First-principles data

* 3C-gallium(III) phosphide, point defect Si(Ga): r²SCAN with HSE06 band edges (remark: not converged with the cell's size; this method missed its lab check) trap level E_t − E_v (+/0) 2.00 eV, trap depth E_c − E_t (+/0) 0.25 eV [experiment: GaP (F-43m): defect level below the conduction band 0.082 eV (for Si, donor on Ga site); GaP (zincblende, F-43m): defect level below the conduction band 0.085 eV (for Si, donor, Ga site)]